First-principles data

Q: What does r²SCAN give for C bound to the Al vacancy in rhodium aluminide [Pm-3m] (C with 1 Al and 4 Rh neighbors)?
A: The shortest carbon-aluminum distance is 1.97 angstrom, the shortest carbon-rhodium distance is 2.05 angstrom and the off-center displacement of C from the vacancy at the nearest ideal Al site is 1.25 angstrom.

Task: estimate the r²SCAN result for C at the asymmetric 31° grain boundary (-5 -3 4)/(-3 2 1) in θ-CuAl2 (lowest arrangement found, 3.63 solute atoms per nm²) (remark: the solute changed the boundary's structure; a lower structure may exist).
Answer: shortest carbon-aluminum distance 1.96 angstrom and average Voronoi volume per C solute atom 10.3 Å^3